Calculated properties

r²SCAN run on HfBe2N2(0001) surface in R-3m, No. 166 finished: workfunction = 2.85 eV
r²SCAN run on Y2Ge5(1 1 2) surface in Immm, No. 71 finished: workfunction = 3.86 eV
r²SCAN run on TaCeC2(0 0 1) surface in Pnma, No. 62 finished: workfunction = 4.13 eV
r²SCAN run on Ni2BaP4(0 1 5) surface in Fddd, No. 70, no spin finished: workfunction = 3.59 eV
r²SCAN run on Hf3InN2(10-12) surface in P63/mmc, No. 194 finished: workfunction = 3.48 eV
r²SCAN run on Sc2CO in R-3m, (0001) surface finished: workfunction = 4.13 eV
r²SCAN+rVV10 run on Pd5Bi2Te6Br2(0001) surface in P-3m1, No. 164 finished: workfunction = 5.19 eV
r²SCAN run on Zr4Ge3Si5(0 0 1) surface in I-4m2, No. 119 finished: workfunction = 4.42 eV
r²SCAN run on Th2CsTeSe2(0001) surface in P-3m1, No. 164 finished: workfunction = 1.76 eV
PBEsol run on W3Os2SiC in Fd-3m, (100) surface finished: workfunction = 4.35 eV
r²SCAN run on Mn5SiB2(0 0 1) surface in I4/mcm, No. 140 finished: workfunction = 4.60 eV
r²SCAN run on NbCoP in Pnma, (101) surface finished: workfunction = 3.83 eV
r²SCAN run on Y2BiO in P4/nmm, (110) surface finished: workfunction = 2.69 eV
r²SCAN run on Pd7AgO12(1 1 -2) surface in P2/m, No. 10 finished: workfunction = 5.91 eV
r²SCAN+rVV10 run on Sn11Mg4Te16(1 0 0) surface in P4/mmm, No. 123 finished: workfunction = 4.65 eV
r²SCAN run on h-RuZrP(20-21) surface finished: workfunction = 3.90 eV